First-principles data

alpha-quartz SiO2 (space group P3221), at 3 GPa / r2SCAN / volume strain εV: -6.406 %
CdMn2ZrO6 (space group R3) / PBEsol+U / CBM effective mass: 3.22 m_e
SnSiO4 (space group #30) / r2SCAN (remark: doubtful) / mh* (harmonic average over directions): 1.953 m_e
Ga7Zn (space group #225) / HSE06 (remark: without LO-TO splitting) / ω_max(Γ): 161 cm⁻¹